1. bixbyite indium sesquioxide, fluorine–vacancy complex (F(O)–V(In)), charge -1, spin 1/2, on the In site with 6 O at a mean 2.19 Å, about C1 symmetry, nucleus: In with 6 O at 2.05 to 2.28 Å, 2.28 Å from the atom with the most spin: DD-PBE0 on HSE06 geometries (remark: this charge is never the stable one; the isotropic part lacks core polarization) isotropic part of the ¹¹⁵In hyperfine interaction -54.3 MHz, ¹¹⁵In dipolar hyperfine coupling T (A∥ = A_iso + 2T) -2.09 MHz
2. indium gallium zinc oxide (P2/m, no. 10), zinc–hydrogen complex (Zn(Ga)–H(i)), Ga and Zn ordered in rows, charge +1, spin 1/2, about C1 symmetry, nucleus: In with 6 O at 2.15 to 2.24 Å, 4.66 Å from the atom with the most spin: DD-PBE0 on HSE06 geometries (remark: the isotropic part lacks core polarization) isotropic part of the ¹¹⁵In hyperfine interaction -22.9 MHz, ¹¹⁵In dipolar hyperfine coupling T (A∥ = A_iso + 2T) 0.48 MHz